First-principles data

Formula, Case, Functional, Remark, Mean travel of the anions relative to the cations [Å], Effective charge of an anion over its travel [e]
"Ca-doped polar orthorhombic (Pca2_1) ZrO2 with Ca on 3.12% of cation sites, compensating vacancies on 1.56% and uncompensated vacancies on 3.12% of the O sites", "stress-free, single Zr31CaO61 special quasirandom structure, collective polarization reversal through the Pbcm intermediate with oxygen crossing the cation planes", r2SCAN+rVV10, -, 0.725, -2.00
wurtzite-structure GaN containing 16.7 at.% calcium and 16.7 at.% zirconium relative to total cations, "(0001) film, +2% biaxial strain, Ga32Ca8Zr8N48 SQS cell, homogeneous polarization switching via the h-BN-like structure", r2SCAN+rVV10, -, 1.074, -3.14
"Y/F co-substituted polar orthorhombic Hf0.5Zr0.5O2, Y at 12.5% of the cation sublattice and F at 6.25% of the anion sublattice", "stress-free, single Hf14Zr14Y4O60F4 special quasirandom structure, collective polarization reversal through the Pbcm intermediate with oxygen crossing the cation planes", r2SCAN+rVV10, -, 0.727, -1.89
"Pca2₁ HfO2 with 6.25% Sc on cation sites, compensated by vacancies on 1.56% of O sites", "uniform switching through the tetragonal structure, (111) film, ε_biax = -3%, one quasirandom Hf30Sc2O63 cell", r2SCAN+rVV10, -, 0.566, -1.96
"Pca2₁ HfO2 with 6.25% Nd on cation sites, compensated by vacancies on 1.56% of O sites", "uniform switching through the tetragonal structure, (001) film, ε_biax = -2%, one quasirandom Hf30Nd2O63 cell", r2SCAN+rVV10, the tetragonal structure is distorted, 0.554, -2.02
polar orthorhombic (Pca21) ZrO2 with Sc on 12.5% of the cation sites and W on 6.25% of the cation sites, "stress-free, one quasi-random Zr26Sc4W2O64 cell, uniform polarization reversal through the tetragonal structure", r2SCAN+rVV10, -, 0.545, -1.95
wurtzite-structure GaN containing 4.17 at.% magnesium and 4.17 at.% tin relative to total cations, "stress-free, one Ga44Mg2Sn2N48 SQS, homogeneous ferroelectric reversal along the path through the layered-hexagonal nonpolar reference", r2SCAN+rVV10, -, 1.276, -2.97
polar orthorhombic (Pca21) HfO2 with La on 6.25% of the cation sites and compensating vacancies on 1.56% of the O sites, "(111) film at -1% biaxial strain, one quasi-random Hf30La2O63 cell, uniform polarization reversal through the tetragonal structure", r2SCAN+rVV10, the tetragonal structure is distorted, 0.537, -1.95
polar orthorhombic (Pca21) Hf0.5Zr0.5O2 with Ca on 3.12% of the cation sites and W on 3.12% of the cation sites, "stress-free, one quasi-random Hf15Zr15CaWO64 cell, uniform polarization reversal with the polar and spacer layers swapping roles", r2SCAN+rVV10, -, 0.567, -1.96
wurtzite-structure Al0.75Sc0.25N containing 8.33 at.% zinc and 8.33 at.% titanium relative to total cations, "stress-free, one Al28Sc12Ti4Zn4N48 SQS, homogeneous ferroelectric reversal along the path through the layered-hexagonal nonpolar reference", r2SCAN+rVV10, -, 1.059, -3.03
"Pca2₁ ZrO2 with 6.25% Nd on cation sites, compensated by vacancies on 1.56% of O sites", "(111) layer under equibiaxial strain of +2%, one Zr30Nd2O63 special quasi-random cell, domain-wall-free switching through Pbcm with oxygen displaced across the cation layers", r2SCAN+rVV10, -, 0.776, -2.02
cation-codoped polar orthorhombic HfO2 containing Y (6.25% of cation sites) and Ta (6.25% of cation sites), "(001)-oriented film at 0% epitaxial strain, biaxial, one Hf28Y2Ta2O64 special quasirandom structure, uniform switching in which polar layers become spacers and vice versa", r2SCAN+rVV10, -, 0.569, -1.95
Pca2₁ ZrO2 with an uncompensated oxygen-vacancy concentration of 1.56% of the O sublattice, "(111)-oriented film under 0% in-plane biaxial strain, Zr32O63 cell, homogeneous switching through the tetragonal structure", r2SCAN+rVV10, -, 0.594, -1.97
polar orthorhombic (Pca21) Hf0.5Zr0.5O2 with Sr on 6.25% of the cation sites and compensating vacancies on 3.12% of the O sites, "(111) film at -2% biaxial strain, one quasi-random Hf15Zr15Sr2O62 cell, uniform polarization reversal with oxygen crossing the cation planes, through Pbcm", r2SCAN+rVV10, -, 0.662, -2.01
cation-codoped polar orthorhombic ZrO2 containing Al (6.25% of cation sites) and Ta (6.25% of cation sites), "uniform switching through the tetragonal structure, (001) film, ε_biax = 0%, one quasirandom Zr28Al2Ta2O64 cell", r2SCAN+rVV10, -, 0.499, -1.97
Pca2₁ Hf0.5Zr0.5O2 with an uncompensated oxygen-vacancy concentration of 3.12% of the O sublattice, "(111) layer under equibiaxial strain of 0%, one Hf16Zr16O62 special quasi-random cell, domain-wall-free switching through Pbcm with oxygen displaced across the cation layers", r2SCAN+rVV10, -, 0.692, -2.03
Hf0.5Zr0.5O2 (Pca2₁) doped with Ce at 12.5% of the cation sublattice, "uniform switching through the tetragonal structure, (111) film, ε_biax = -2%, one quasirandom Hf14Zr14Ce4O64 cell", r2SCAN+rVV10, -, 0.563, -1.95
HfO2 (Pca2₁) doped with Sn at 6.25% of the cation sublattice, "uniform switching through the tetragonal structure, (111) film, ε_biax = 0%, one quasirandom Hf30Sn2O64 cell", r2SCAN+rVV10, -, 0.561, -1.94
polar orthorhombic (Pca21) ZrO2 with Sr on 6.25% of the cation sites and Mo on 6.25% of the cation sites, "stress-free, one quasi-random Zr28Sr2Mo2O64 cell, uniform polarization reversal with the polar and spacer layers swapping roles", r2SCAN+rVV10, -, 0.551, -1.99
cation-codoped polar orthorhombic ZrO2 containing Mg (6.25% of cation sites) and Nb (12.5% of cation sites), "stress-free, single Zr26Nb4Mg2O64 special quasirandom structure, collective polarization reversal through the Pbcm intermediate with oxygen crossing the cation planes", r2SCAN+rVV10, -, 0.713, -2.01
wurtzite-structure AlN containing 6.25 at.% magnesium and 2.08 at.% tungsten relative to total cations, "stress-free, one Al44Mg3WN48 SQS, homogeneous ferroelectric reversal along the path through the layered-hexagonal nonpolar reference", r2SCAN+rVV10, -, 1.165, -2.99
wurtzite-structure GaN containing 8.33 at.% calcium and 8.33 at.% zirconium relative to total cations, "(0001) film, 0% biaxial strain, Ga40Ca4Zr4N48 SQS cell, homogeneous polarization switching via the h-BN-like structure", r2SCAN+rVV10, -, 1.236, -3.00
"Pca2₁ HfO2 with 6.25% Gd on cation sites, compensated by vacancies on 1.56% of O sites", "(111) layer under equibiaxial strain of -1%, one Hf30Gd2O63 special quasi-random cell, domain-wall-free switching through Pbcm with oxygen displaced across the cation layers", r2SCAN+rVV10, -, 0.683, -2.04
"Pca2₁ Hf0.75Zr0.25O2 with 12.5% Sc on cation sites, compensated by vacancies on 3.12% of O sites", "stress-free, single Hf21Zr7Sc4O62 special quasirandom structure, collective polarization reversal through the Pbcm intermediate with oxygen crossing the cation planes", r2SCAN+rVV10, -, 0.774, -2.02
polar orthorhombic (Pca21) Hf0.5Zr0.5O2 with C on 1.56% of the anion sites and compensating vacancies on 1.56% of the O sites, "zero stress, single Hf16Zr16CO62 SQS, homogeneous polarization switching via the tetragonal phase", r2SCAN+rVV10, -, 0.500, -2.00
polar orthorhombic (Pca21) HfO2 with Al on 6.25% of the cation sites and Nb on 6.25% of the cation sites, "(001) film at 0% biaxial strain, one quasi-random Hf28Al2Nb2O64 cell, uniform polarization reversal with the polar and spacer layers swapping roles", r2SCAN+rVV10, -, 0.512, -1.96
"Pca2₁ Hf0.5Zr0.5O2 with 6.25% Al on cation sites, compensated by vacancies on 1.56% of O sites", "(001)-oriented film at +1% epitaxial strain, biaxial, one Hf15Zr15Al2O63 special quasirandom structure, uniform switching in which polar layers become spacers and vice versa", r2SCAN+rVV10, -, 0.427, -1.92
"Pca2₁ HfO2 with 12.5% Y on cation sites, compensated by vacancies on 3.12% of O sites", "uniform switching through the tetragonal structure, (001) film, ε_biax = -2%, one quasirandom Hf28Y4O62 cell", r2SCAN+rVV10, -, 0.421, -2.06
"Sr-doped polar orthorhombic (Pca2_1) ZrO2 with Sr on 3.12% of cation sites, compensating vacancies on 1.56% and uncompensated vacancies on 3.12% of the O sites", "at zero stress, one Zr31SrO61 SQS realization, spatially uniform switching, roles of polar and spacer layers exchanged", r2SCAN+rVV10, -, 0.508, -2.03